Calculated properties

Q: What does DFT (r2SCAN) give for a (100) slab of tetragonal NiZrP2 (space group P4/nmm, tetragonal) (3.6 Å thick film)?
A: The mean distance to the nearest neighbour is 2.289 Å, the distance between the film's outermost nuclei is 2.270 Å and the shortest distance between two atoms is 2.122 Å.

Q: What does r²SCAN+D3(BJ)-ATM give for a (11-20) slab of trigonal KPtO6I (space group P312, trigonal) (10.4 Å thick film)?
A: The electron affinity is 5.40 eV.

Task: estimate the hybrid DFT (HSE06) result for the (111) surface of Cs2CeCl6 (space group Fm-3m) (18.3 Å film).
Answer: calculated smallest direct gap 3.508 eV

Q: What does HSE03 give for a substitutional nickel impurity at the cobalt site (NiCo) in tetragonal Fe9Co2Pt (space group P4/mmm, tetragonal) (sublattice concentration 1/4)?
A: The density of states within about 0.4 eV of the Fermi level is 0.335 states/eV per atom, the spin polarisation near the Fermi level is -36.83 %, the net spin moment of the cell is 59.99 μB and the largest spin moment on one atom is 3.207 μB.